a Si vacancy near the interface of SiO2 on Si0.75Ge0.25(110) strained to Si (0.8 Å into the Si0.75Ge0.25 from interface 2, at a site bonded to 1 O + 3 Si) was studied in TASK (remark: one site in one model; one charge is only metastable; includes a wider rearrangement of the stack; not converged with the cell's size; the same calculation in HSE06 missed its lab check), where its (0/-1) charge transition level above the VBM of Si₀.₇₅Ge₀.₂₅ equals 0.85 eV and its (-1/-2) charge transition level above the VBM of Si₀.₇₅Ge₀.₂₅ equals 1.46 eV.
Within hybrid DFT (HSE06), a vacant Si site near the interface between a pseudomorphic Si₀.₇₅Ge₀.₂₅ layer and its Si(001) substrate (located in Si, interface 1 at a distance of 3.4 Å) (remark: one site in one model; this method missed its lab check) is found to have a (-1/-2) charge transition level above the VBM of Si₀.₇₅Ge₀.₂₅ of 0.61 eV.